DFT results

In3Se3S [R-3m] by GGA-PBEsol => V/N 26.3 Å³ per atom
ordered Cs₀.₅Rb₀.₅YSe₂ [P-6m2, #187] by GGA-PBEsol => V/N 30.3 Å³ per atom
Hf₂Ni₃ [Cmce, #64] by N12 => V/N 14.5 Å³ per atom
ScNiCu [I4mm, #107] by r²SCAN => V/N 14.3 Å³ per atom
ordered Ni₂Sn₀.₅Si₀.₅O₄ [F-43m, #216] by rigid-ion Morse (force field) => V/N 10.5 Å³ per atom
Mo₃WReS₉Te [Cm, #8] by rVV10 => V/N 19.5 Å³ per atom
Ti₃VIn₂ [Amm2, #38] by r²SCAN (remark: doubtful) => V/N 18.1 Å³ per atom
CaBiSbO₄ [C2/m, #12] by r²SCAN => V/N 16.8 Å³ per atom
HNiOCl [P6₃mc, #186] by r²SCAN+rVV10 => V/N 12.0 Å³ per atom
KCNSe [P2₁/c, #14] by r²SCAN => V/N 24.7 Å³ per atom
MnAlSi [I4mm, #107] by TM => V/N 11.8 Å³ per atom
Ta2W [P-3m1] by EAM (force field) => V/N 17.2 Å³ per atom